DFT results

monoclinic C11H14ClNOS [P21] by r2SCAN+rVV10 -> formation energy per atom -0.13 eV atom⁻¹
orthorhombic CsYBeSe3 [Cmcm] by r2SCAN+rVV10 -> formation energy per atom -1.66 eV atom⁻¹
orthorhombic La4BiNSe2 [Cmcm] by r2SCAN+rVV10 -> formation energy per atom -1.81 eV atom⁻¹
La2MnN4 [Pnma] by r²SCAN -> formation energy per atom -1.16 eV atom⁻¹
triclinic C9H7N3OS [P-1] by r2SCAN+rVV10 -> formation energy per atom -0.09 eV atom⁻¹
hexagonal Po2Se [P63mc] by r2SCAN+rVV10 -> formation energy per atom -0.05 eV atom⁻¹
orthorhombic MoRuB [Pnma] by r²SCAN -> formation energy per atom -0.28 eV atom⁻¹
tetragonal FeRh4Zn2In [P4/mmm] by r²SCAN -> formation energy per atom -0.43 eV atom⁻¹
La5Ge2P2 [Cmce] by r2SCAN+rVV10 -> formation energy per atom -1.27 eV atom⁻¹
orthorhombic VPd4Pt3 [Pmmn] by r²SCAN -> formation energy per atom -0.26 eV atom⁻¹
monoclinic AgAs2Se2Br2 [C2/m] by r2SCAN+rVV10 -> formation energy per atom -0.22 eV atom⁻¹
monoclinic ordered HgIn0.5Al0.5Cl2 [Cm] by r2SCAN+rVV10 -> formation energy per atom -1.15 eV atom⁻¹